Simulation summary

am-SiO₂ with a surface OH concentration of 4.1 per nm², C atom (in a molecule with no bond to the surface; bonded to O and Mo; one of 6 alike) of intact adsorbed Mo(CO)6, areal coverage of 0.69 per square nanometer
functional: r²SCAN on r²SCAN+rVV10 geometries
remark: one small patch, and a learned potential made the glass; the surface is metastable, as it has a lower form
Bader charge of C (ground state): 0.93 e
Bader charge of C (with the core hole, counting its charge): 0.39 e
adsorbate's gain of Bader electrons with the core hole (which overstates the charge transfer): 0.04
range of the initial-state C 1s shifts over the like atoms (highest less lowest): 0.40 eV

uncovered (110) face of molybdenum, C atom (bonded to 3 H and N; 5.1 Å above the adsorbate-free surface's top heavy atom; one of 4 alike) of intact adsorbed Sn(NMe2)4, areal coverage of 0.89 per square nanometer
functional: r²SCAN on r²SCAN+rVV10 geometries
remark: at best metastable, as a reacted form is lower; the hole is probably overscreened in this small cell; a charge-transfer final state, so the main line may lie higher
Bader charge of C (with the core hole, counting its charge): -0.75 e
adsorbate's gain of Bader electrons with the core hole (which overstates the charge transfer): 0.63

(0001) surface of ruthenium with every fcc hollow occupied by one hydrogen atom, C atom (in C2H2F3O2; bonded to 3 F and C) of reacted CF3COOH (turned into C2H2F3O2 (with H from the slab, on Ru)), areal coverage of 0.99 per square nanometer
functional: r²SCAN on r²SCAN+rVV10 geometries
remark: other products may be lower
Bader charge of C (ground state): 1.88 e
Bader charge of C (with the core hole, counting its charge): 0.88 e
adsorbate's gain of Bader electrons with the core hole (which overstates the charge transfer): 0.40